Simulation summary

When Ni2Zr3Ge4 (C2/m) is calculated with PET-OMat-S (machine-learned potential), the shear modulus (Hill average) is 64.53 GPa, the Young's modulus (Hill average) is 167.5 GPa, the Poisson's ratio (Hill average) is 0.298, the longitudinal speed of sound in a polycrystal is 5.457 km/s, the transverse speed of sound in a polycrystal is 2.929 km/s and the elastic Debye temperature is 380.8 K.

We ran PBEsol+DMFT on Mn2ZrLiSe6 (P-3m1, trigonal) and found that its largest lasting moment of a d shell in the paramagnet is 3.480 μB and its largest instantaneous moment of a d shell is 3.671 μB.

We ran r²SCAN+D3(BJ)-ATM on P substituting for N in TiTaN (P3m1) (1 in 9) and found that its substitution energy is 3.43 eV.

We ran r²SCAN on Pb_In (6-fold site) in Sn3In7 (P6_3mc, hexagonal) (on 1 of 28 sublattice sites) and found that its density of states within about 0.4 eV of the Fermi level is 0.460 states/eV per atom.

When Ni_Al (site 1 of 6) in Al12Nb3Ta (P2/m, monoclinic) (on 1 of 24 sublattice sites) is calculated with DFT-LDA, the density of states within about 0.4 eV of the Fermi level is 0.384 states/eV per atom, the spin polarisation near the Fermi level is -3.48 %, the net spin moment of the cell is 0.355 μB and the largest spin moment on one atom is 0.176 μB.

When Si_Ti in 1T-TiS2 (on 1 of 9 sublattice sites) is calculated with GFN1-xTB (tight binding) (remark: doubtful: it relaxed to a cell whose proportions differ from the given one's by over 8%), the calculated gap between filled and empty levels is 0.000 eV.

We ran r²SCAN on the NiFe3Mn(11-20) surface (R3m, rhombohedral) (6.1 Å thick layer) (remark: doubtful) and found that its work function is 3.92 eV.

When Al2Hg2AuAg3Sc8 (Cm, monoclinic) is calculated with PET-MAD-S 1.6 (machine-learned potential), the energy of formation is -0.47 eV/atom.

We ran vdW-DF2 on neutral V_Zn (site 1 of 3) in Zn4AgLa2Ge3 (P-4m2, tetragonal) (30 atoms per supercell, pure elements as reference) (remark: doubtful: it includes the strain energy of another functional's geometry) and found that its defect formation energy is -0.53 eV.

When InRh2Y3 (P4/mmm, tetragonal) is calculated with PET-MAD-S 1.6 (machine-learned potential), the bulk modulus is 77 GPa.

When BeSiP2 (I-42d) is calculated with r²SCAN, the elastic constant C44 is 92.52 GPa, the Poisson's ratio (Hill average) is 0.195, the longitudinal speed of sound in a polycrystal is 9.046 km/s, the transverse speed of sound in a polycrystal is 5.569 km/s and the elastic Debye temperature is 715.9 K.

We ran r²SCAN+SOC on a neutral Se vacancy (site 1 of 2) in CdZnSeTe (I212121) (32-atom cell, from the pure elements) (remark: doubtful: it includes the strain energy of another functional's geometry) and found that its defect formation energy is 3.30 eV.

When vanadium on the S site in GaS (R-3m, rhombohedral) (doped with 7.14% vanadium) is calculated with B1WC, the calculated gap between filled and empty levels is 0.970 eV, the net spin moment of the cell is 1 μB and the largest spin moment on one atom is 1.896 μB.

When As_Mg in karrooite (Ti2MgO5) (Cmcm, orthorhombic) (on 1 of 6 sublattice sites) is calculated with r²SCAN+D3(BJ)-ATM, the net spin moment of the cell is 1 μB and the largest spin moment on one atom is 0.156 μB.

When the Pt2FeTa(100) surface (I4/mmm, tetragonal) (3.8 Å thick layer) is calculated with GGA-PBEsol, the mean distance to the nearest neighbour is 2.552 Å, the distance between the film's outermost nuclei is 1.882 Å and the shortest distance between two atoms is 2.508 Å.

We ran HSE on Cl_Se in AgYSSe (P2_1, monoclinic) (on 1 of 8 sublattice sites) and found that its substitution energy is 0.88 eV.

When the (010) surface of Mg2CdZnSe4 (Cm) (4.2 Å film) is calculated with HSE, the ionization energy is 6.77 eV.

When TiLiNaF6 (P312, trigonal) is calculated with MS0, the energy of mixing from Li2TiF6 and Na2TiF6 in the P-31m structure is 16.05 meV/atom.

When Sn2FeSr3O9 (P-3m1, trigonal) is calculated with r²SCAN, the net moment is 0.27 μB/atom.

We ran PET-MAD-S 1.6 (machine-learned potential) on TaMg2N3 (C2/m, monoclinic) and found that its volume is 10.4 Å³/atom.

We ran TM on the AuCsF6(11-20) surface (R-3m, rhombohedral) (8.1 Å thick layer) and found that its electron affinity is 5.99 eV.

We ran GGA-PBEsol on a neutral Sr vacancy (next to 2 Ga and 5 Zn) in Sr4Zn3Ga (Pmm2) (32-atom cell, from the pure elements) and found that its defect formation energy is 1.80 eV.

We ran GGA-PBEsol on the Rh2TaMg(110) surface (P4/mmm, tetragonal) (10.7 Å thick layer) and found that its surface energy is 2.02 J/m2.

We ran HSE on the (001) surface of Y5AuTe4 (I4/m) (6.1 Å film) (remark: doubtful: it includes the strain energy of another functional's geometry) and found that its surface energy is 0.51 J/m2.